Simulation summary

r2SCAN+rVV10 run on FrRbAu4P2 in I-4m2 finished: distance to the next valence band = 0.00 eV
r²SCAN run on La4O4(PO4)Cl in Pmn21 finished: distance to the next valence band = 0.00 eV
r2SCAN+rVV10 run on C6H6BrClKNO3S in No. 14 finished: distance to the next valence band = 0.00 eV
r2SCAN+rVV10 run on C17H14N2O2 in No. 2 finished: distance to the next valence band = 0.03 eV
r²SCAN run on LiAsTeO6 in P-31c finished: distance to the next valence band = 0.00 eV
r2SCAN+rVV10 run on BaTlInAs2 in No. 12 finished: distance to the next valence band = 0.60 eV
r2SCAN+rVV10 run on BaBi2Te4 in No. 63 finished: distance to the next valence band = 0.00 eV
r²SCAN run on AgScGeS3 in Pnma finished: distance to the next valence band = 0.00 eV
r²SCAN run on Sr3(BO3)2 (strontium orthoborate) in No. 12 finished: distance to the next valence band = 0.23 eV
r²SCAN run on Ba2SrGe12O27 in C2 finished: distance to the next valence band = 0.00 eV
r2SCAN+rVV10 run on C11H9ClN4OS2 in No. 2 finished: distance to the next valence band = 0.18 eV
r2SCAN+rVV10 run on SrIn4Se7 in No. 31 finished: distance to the next valence band = 0.00 eV